Mn2Fe2RhZn (P4/nmm) by r2SCAN meta-GGA => magnetic moment 0.00 μB/atom
MoCsCl₃ (Cmcm, No. 63), element: Cl by r2SCAN+U+rVV10 => field gradient Vzz at Cl -8.45 10²¹ V/m², asymmetry η of the gradient at Cl 0.23, quadrupole coupling of ³⁵Cl 16.69 MHz, quadrupole resonance frequency of ³⁵Cl 8.42 MHz